First-principles data

ilmenite-type ZnSnO3 (No. 148), at 10 GPa
functional: PBEsol
hole effective mass (harmonic mean over directions): 2.584 m₀

Zr3TaSi4C8 (No. 1)
functional: PBEsol
V/N: 12 Å3/atom

AgNCO (No. 2)
functional: PBEsol+D3(BJ)
V/N: 14 Å3/atom

CrInTe4 (P2/m), -4.5% uniaxial strain along [010], other dimensions held
functional: PBEsol
total magnetic moment per atom: 0.0 Bohr magnetons per atom

B3Al4As6Bi (No. 44)
functional: PET-OMAD-S (machine-learned potential)
V/N: 20 Å3/atom

Sc3TiSn2N2 (No. 156), biaxially strained by +1.6% in the (0001) plane
functional: r2SCAN+D3(BJ)-ATM
V/N: 16 Å3/atom

AgInS2 (No. 166), at 4 GPa
functional: r2SCAN
calculated smallest direct gap: 0.408 eV
expt.: AgInS2 (chalcopyrite, I-42d) at ambient pressure: band gap 1.9 eV (direct, at unspecified low temperature, electroreflectance)

ZrNb3Pt8 (No. 71)
functional: r2SCAN
calculated band gap: 0.0 eV